Compound & System & Theory & Remark & Result \\
\hline
a-InZnO (In:Zn = 2:1) & O atom (bonded to 2 In and 2 Zn at 1.97 to 2.23 Å), pristine, quenched model 5 & HSE06 on r2SCAN geometries & such values missed their lab check; a learned potential made the glass & oxygen-17 quadrupolar coupling C_Q -2.14 MHz \\
amorphous In-Ga-Zn oxide (In:Ga:Zn = 2:1:3) & O atom (bonded to 1 In, 1 Ga and 2 Zn; 3.99 Å from the defect) at interstitial H (charge +1; as a hydroxyl; nearest metals In at 2.4 Å, Zn at 2.4 Å, Zn at 2.5 Å, Zn at 2.6 Å and Zn at 2.7 Å) & LAK on r2SCAN geometries & such values missed their lab check; a learned potential made the glass & oxygen-17 quadrupolar coupling C_Q 2.26 MHz \\
a-In–Ga–Zn–O with cation ratio In:Ga:Zn = 3:1:1 & O atom (bonded to 2 In and 2 Zn; 2.92 Å from the defect) at interstitial H (charge -1; as H on metal; nearest metals Zn at 1.6 Å, Ga at 1.8 Å, In at 3.1 Å, In at 3.3 Å and In at 3.3 Å) & HSE06 on r2SCAN geometries & such values missed their lab check; a learned potential made the glass; usually not the lowest form at this charge & oxygen-17 quadrupolar coupling C_Q 2.33 MHz \\
a-InGaO (In:Ga = 1:1) & O atom (bonded to 3 In and 1 Ga at 1.88 to 2.36 Å) (the lower in coupling of 2 such), pristine, quenched model 7 & r2SCAN & such values missed their lab check; a learned potential made the glass & oxygen-17 quadrupolar coupling C_Q -2.29 MHz; electric-field-gradient (EFG) asymmetry η 0.79 \\
amorphous form of In$_2$O$_3$ & O atom (bonded to 3 In; 2.04 Å from the defect) at an O vacancy (charge +2; the missing O was bonded to 3 In; nearest metals In at 2.2 Å, In at 2.3 Å, In at 2.4 Å, In at 3.1 Å and In at 3.2 Å) & r2SCAN & such values missed their lab check; a learned potential made the glass; the sign means little, as η is near 1 & oxygen-17 quadrupolar coupling C_Q 4.10 MHz; electric-field-gradient (EFG) asymmetry η 0.94 \\
a-InZnO (In:Zn = 1:2) & O atom (bonded to 4 Zn; 3.37 Å from the defect) at interstitial H (charge -1; as H on metal; nearest metals Zn at 1.7 Å, Zn at 1.7 Å, Zn at 2.6 Å, Zn at 2.7 Å and Zn at 2.9 Å) & HSE06 on r2SCAN geometries & such values missed their lab check; a learned potential made the glass; usually not the lowest form at this charge; includes a lasting rearrangement of the glass & oxygen-17 quadrupolar coupling C_Q -3.23 MHz \\
a-In–Ga–Zn–O with cation ratio In:Ga:Zn = 1:4:1 & O atom (bonded to 1 In, 1 Ga and 2 Zn at 1.92 to 2.22 Å), pristine, quenched model 3 & r2SCAN & such values missed their lab check; a learned potential made the glass; the sign means little, as η is near 1 & oxygen-17 quadrupolar coupling C_Q 1.96 MHz; electric-field-gradient (EFG) asymmetry η 0.93 \\
a-GaZnO (Ga:Zn = 1:5) & O atom (bonded to 4 Zn; 3.79 Å from the defect) at interstitial H (charge -1; as a hydroxyl; nearest metals Zn at 2.2 Å, Zn at 2.4 Å, Zn at 2.4 Å, Zn at 2.4 Å and Zn at 2.8 Å) & r2SCAN & such values missed their lab check; a learned potential made the glass; it may ionize in a larger cell; metals trap two of the electrons, and in HSE06 such forms are almost never as stable as charge +1; includes a lasting rearrangement of the glass & oxygen-17 quadrupolar coupling C_Q -1.65 MHz; electric-field-gradient (EFG) asymmetry η 0.42 \\
a-In–Ga–Zn–O with cation ratio In:Ga:Zn = 10:1:1 & O atom (bonded to 3 In; 3.28 Å from the defect) at an O vacancy holding one H (charge +1; as H on metal; the missing O was bonded to 4 In; nearest metals In at 2.0 Å, In at 2.5 Å, In at 2.6 Å, In at 3.4 Å and In at 4.2 Å) & LAK on r2SCAN geometries & such values missed their lab check; a learned potential made the glass & oxygen-17 quadrupolar coupling C_Q 3.79 MHz \\
a-GaZnO (Ga:Zn = 2:1) & O atom (bonded to 2 Ga and 1 Zn; 3.21 Å from the defect) at an O vacancy (charge 0; the missing O was bonded to 3 Ga; nearest metals Ga at 1.3 Å, Ga at 1.8 Å, Ga at 2.9 Å, Zn at 3.4 Å and Ga at 3.5 Å) & r2SCAN & such values missed their lab check; a learned potential made the glass; includes a lasting rearrangement of the glass & oxygen-17 quadrupolar coupling C_Q 5.69 MHz; electric-field-gradient (EFG) asymmetry η 0.76 \\
amorphous In-Zn oxide (In:Zn = 1:1) & O atom (bonded to 2 In and 2 Zn at 2.00 to 2.20 Å), defect-free, quenched sample 7 & r2SCAN & such values missed their lab check; a learned potential made the glass & oxygen-17 quadrupolar coupling C_Q -1.03 MHz; electric-field-gradient (EFG) asymmetry η 0.63 \\
a-In–Ga–Zn–O with cation ratio In:Ga:Zn = 5:1:3 & O atom (bonded to 2 In and 1 Ga at 1.81 to 2.16 Å), pristine, quenched model 5 & r2SCAN & such values missed their lab check; a learned potential made the glass & oxygen-17 quadrupolar coupling C_Q 5.29 MHz; electric-field-gradient (EFG) asymmetry η 0.34 \\
a-In–Ga–Zn–O with cation ratio In:Ga:Zn = 1:3:6 & O atom (bonded to 1 Ga and 2 Zn; 3.31 Å from the defect) at an O vacancy (charge +2; the missing O was bonded to 1 Ga and 3 Zn; nearest metals Zn at 2.0 Å, Zn at 2.0 Å, Ga at 2.2 Å, Zn at 2.8 Å and Ga at 3.0 Å) & HSE06 on r2SCAN geometries & such values missed their lab check; a learned potential made the glass; includes a lasting rearrangement of the glass; the sign means little, as η is near 1 & oxygen-17 quadrupolar coupling C_Q 4.77 MHz \\
a-InZnO (In:Zn = 5:1) & O atom (bonded to 4 In; 3.10 Å from the defect) at an O vacancy holding one H (charge +1; as H on metal; the missing O was bonded to 3 In; nearest metals In at 2.0 Å, In at 2.0 Å, In at 2.2 Å, Zn at 3.3 Å and In at 3.6 Å) & HSE06 on r2SCAN geometries & such values missed their lab check; a learned potential made the glass & oxygen-17 quadrupolar coupling C_Q -2.08 MHz \\
a-In–Ga–Zn–O with cation ratio In:Ga:Zn = 1:1:4 & O atom (bonded to 1 In, 1 Ga and 1 Zn; 2.99 Å from the defect) at an O vacancy holding one H (charge +1; as H on metal; the missing O was bonded to 1 In and 2 Zn; nearest metals Zn at 1.7 Å, Zn at 1.7 Å, Zn at 2.8 Å, In at 3.0 Å and In at 3.3 Å) & HSE06 on r2SCAN geometries & such values missed their lab check; a learned potential made the glass; includes a lasting rearrangement of the glass & oxygen-17 quadrupolar coupling C_Q 4.24 MHz \\
amorphous form of Ga$_2$O$_3$ & O atom (bonded to 3 Ga; 3.82 Å from the defect) at interstitial H (charge -1; as a hydroxyl; nearest metals Ga at 2.5 Å, Ga at 2.6 Å, Ga at 3.1 Å, Ga at 3.1 Å and Ga at 3.2 Å) & LAK on r2SCAN geometries & such values missed their lab check; a learned potential made the glass; metals trap two of the electrons; includes a lasting rearrangement of the glass & oxygen-17 quadrupolar coupling C_Q 5.76 MHz \\
a-GaZnO (Ga:Zn = 1:1) & O atom (bonded to 3 Ga; 2.69 Å from the defect) at an O vacancy with one H 2.5 Å away (charge -1; as H on metal; the missing O was bonded to 1 Ga and 2 Zn; the metals nearest to the vacant site are Ga at 1.6 Å, Zn at 1.7 Å, Zn at 2.2 Å, Ga at 2.9 Å and Ga at 3.3 Å) & HSE06 on r2SCAN geometries & such values missed their lab check; a learned potential made the glass; metals trap two of the electrons & oxygen-17 quadrupolar coupling C_Q 4.78 MHz \\
amorphous Ga-Zn oxide (Ga:Zn = 1:2) & O atom (bonded to 2 Ga and 1 Zn at 1.84 to 2.00 Å), defect-free, quenched sample 3 & HSE06 on r2SCAN geometries & such values missed their lab check; a learned potential made the glass & oxygen-17 quadrupolar coupling C_Q 5.79 MHz \\
a-InGaO (In:Ga = 1:2) & O atom (bonded to 1 In and 3 Ga; 3.13 Å from the defect) at an O vacancy holding one H (charge +1; as H on metal; the missing O was bonded to 3 Ga; nearest metals Ga at 1.9 Å, Ga at 2.3 Å, Ga at 2.7 Å, Ga at 2.9 Å and Ga at 2.9 Å) & HSE06 on r2SCAN geometries & such values missed their lab check; a learned potential made the glass; the sign means little, as η is near 1 & oxygen-17 quadrupolar coupling C_Q -3.32 MHz \\
amorphous In-Ga-Zn oxide (In:Ga:Zn = 2:3:1) & O atom (bonded to 1 In and 2 Ga; to 2 In and 2 Ga without the defect; 2.80 Å from the defect) at an O vacancy with one H 2.9 Å away (charge -1; as H on metal; the missing O was bonded to 2 In and 2 Ga; the metals nearest to the vacant site are Zn at 0.9 Å, In at 2.2 Å, In at 2.4 Å, Ga at 2.6 Å and Zn at 3.4 Å) & r2SCAN & such values missed their lab check; a learned potential made the glass; metals trap two of the electrons, and in HSE06 such forms are almost never as stable as charge +1 & oxygen-17 quadrupolar coupling C_Q -4.39 MHz; electric-field-gradient (EFG) asymmetry η 0.69 \\
a-InGaZnO$_4$ (cooling rate 3 K/ps) & O atom (bonded to 1 In, 1 Ga and 1 Zn; to 1 In, 2 Ga and 1 Zn without the defect; 2.69 Å from the defect) at an O vacancy holding one H (charge -1; as H on metal; the missing O was bonded to 3 Ga; nearest metals Ga at 1.7 Å, Ga at 2.0 Å, Ga at 2.2 Å, Ga at 3.0 Å and Zn at 3.3 Å) & LAK on r2SCAN geometries & such values missed their lab check; a learned potential made the glass; metals trap two of the electrons, and in HSE06 such forms are almost never as stable as charge +1 & oxygen-17 quadrupolar coupling C_Q 4.07 MHz \\
a-InGaO (In:Ga = 2:1) & O atom (bonded to 2 In and 1 Ga; 3.01 Å from the defect) at interstitial H (charge -1; as H on metal; nearest metals In at 1.9 Å, In at 1.9 Å, Ga at 2.6 Å, In at 3.2 Å and Ga at 3.3 Å) & HSE06 on r2SCAN geometries & such values missed their lab check; a learned potential made the glass; usually not the lowest form at this charge; includes a lasting rearrangement of the glass & oxygen-17 quadrupolar coupling C_Q 5.62 MHz \\
a-In–Ga–Zn–O with cation ratio In:Ga:Zn = 5:1:6 & O atom (bonded to 1 In and 3 Zn; 3.50 Å from the defect) at an O vacancy holding two H (charge +2; as one H on metal and a hydroxyl; the missing O was bonded to 2 In and 1 Ga; nearest metals Ga at 1.8 Å, In at 2.3 Å, In at 2.4 Å, Zn at 3.4 Å and Zn at 3.7 Å) & HSE06 on r2SCAN geometries & such values missed their lab check; a learned potential made the glass & oxygen-17 quadrupolar coupling C_Q 3.50 MHz \\
amorphous In-Ga oxide (In:Ga = 1:5) & O atom (bonded to 3 Ga; 3.97 Å from the defect) at an O vacancy with two H 4.2 and 7.2 Å away (charge +2; as one H on metal and a hydroxyl; the missing O was bonded to 3 Ga; the metals nearest to the vacant site are Ga at 1.9 Å, Ga at 2.2 Å, Ga at 2.3 Å, Ga at 3.0 Å and Ga at 3.0 Å) & LAK on r2SCAN geometries & such values missed their lab check; a learned potential made the glass & oxygen-17 quadrupolar coupling C_Q 2.96 MHz \\
amorphous Ga-Zn oxide (Ga:Zn = 5:1) & O atom (bonded to 3 Ga; 3.59 Å from the defect) at interstitial H (charge +1; as a hydroxyl; nearest metals Ga at 2.3 Å, Ga at 2.8 Å, Ga at 2.9 Å, Zn at 2.9 Å and Ga at 3.1 Å) & r2SCAN & such values missed their lab check; a learned potential made the glass & oxygen-17 quadrupolar coupling C_Q 4.79 MHz; electric-field-gradient (EFG) asymmetry η 0.79 \\
a-In–Ga–Zn–O with cation ratio In:Ga:Zn = 4:2:3 & O atom (bonded to 2 In and 2 Zn; 3.08 Å from the defect) at an O vacancy with one H 3.5 Å away (charge -1; as H on metal; the missing O was bonded to 3 In and 1 Zn; the metals nearest to the vacant site are In at 1.9 Å, In at 2.2 Å, In at 2.2 Å, In at 2.4 Å and Zn at 2.9 Å) & HSE06 on r2SCAN geometries & such values missed their lab check; a learned potential made the glass; it may ionize in a larger cell; metals trap two of the electrons, and in HSE06 such forms are almost never as stable as charge +1 & oxygen-17 quadrupolar coupling C_Q 3.13 MHz \\
amorphous In-Ga oxide (In:Ga = 3:1) & O atom (bonded to 4 In at 2.15 to 2.33 Å), defect-free, quenched sample 7 & HSE06 on r2SCAN geometries & such values missed their lab check; a learned potential made the glass; the sign means little, as η is near 1 & oxygen-17 quadrupolar coupling C_Q 1.67 MHz \\
a-InZnO (In:Zn = 1:5) & O atom (bonded to 1 In and 3 Zn; 2.93 Å from the defect) at an O vacancy (charge 0; the missing O was bonded to 2 In and 2 Zn; nearest metals Zn at 1.7 Å, In at 1.9 Å, In at 2.3 Å, Zn at 2.3 Å and Zn at 2.9 Å) & LAK on r2SCAN geometries & such values missed their lab check; a learned potential made the glass; it may ionize in a larger cell & oxygen-17 quadrupolar coupling C_Q -1.83 MHz \\
a-In–Ga–Zn–O with cation ratio In:Ga:Zn = 2:1:2 & O atom (bonded to 1 In, 1 Ga and 2 Zn; 3.17 Å from the defect) at an O vacancy with one H 2.3 Å away (charge -1; as H on metal; the missing O was bonded to 2 In and 1 Zn; the metals nearest to the vacant site are In at 1.6 Å, In at 1.8 Å, Zn at 2.3 Å, Zn at 2.8 Å and Zn at 3.3 Å) & r2SCAN & such values missed their lab check; a learned potential made the glass; metals trap two of the electrons, and in HSE06 such forms are almost never as stable as charge +1 & oxygen-17 quadrupolar coupling C_Q 1.57 MHz; electric-field-gradient (EFG) asymmetry η 0.54 \\
a-In–Ga–Zn–O with cation ratio In:Ga:Zn = 3:2:1 & O atom (bonded to 1 In and 2 Ga at 1.85 to 2.07 Å), pristine, quenched model 5 & HSE06 on r2SCAN geometries & such values missed their lab check; a learned potential made the glass & oxygen-17 quadrupolar coupling C_Q 5.45 MHz \\
a-In–Ga–Zn–O with cation ratio In:Ga:Zn = 1:2:1 & O atom (bonded to 2 Ga and 1 Zn; 3.55 Å from the defect) at interstitial H (charge +1; as a hydroxyl; nearest metals Ga at 2.4 Å, Ga at 2.4 Å, Zn at 2.6 Å, Zn at 2.7 Å and In at 2.8 Å) & LAK on r2SCAN geometries & such values missed their lab check; a learned potential made the glass & oxygen-17 quadrupolar coupling C_Q 5.42 MHz \\